First-principles data

crystal; space group; system; functional; theoretical electronic band gap [eV]
CoCu2Pd2; P3m1; under an applied pressure of 16 GPa; r2SCAN+SOC; 0.0